When an In atom (with a share of the trapped electrons; neighbours O at 2.12, 2.14 and 2.19 Å; nearest metal Zn at 2.57 Å; 3.12 Å from the defect) at interstitial H (charge -1; as a hydroxyl; nearest metals Zn at 2.6 Å, In at 2.7 Å, Ga at 2.7 Å, Zn at 2.8 Å and Ga at 2.9 Å) in low-density amorphous InGaZnO4 (4.75 g/cm³) is calculated with r²SCAN (remark: a learned potential made the glass; metals trap two of the electrons, and in HSE06 such forms are almost never as stable as charge +1; includes a lasting rearrangement of the glass), the defect-induced increase in the s-electron population of the atom's sphere is 0.21.